diamond cubic Si [Fd-3m], Ge on Si's site next to interstitial H, charge 0, spin 1/2, about C3v symmetry, nucleus: Ge with 1 H at 1.71 Å and 3 Si at 2.36 Å, part of the defect and with the most spin / DD-PBE0 on HSE06 geometries (remark: this charge is never the stable one; probably depends on the cell's size) / spin-up minus spin-down electron count in the atom's Voronoi cell: 0.140 electrons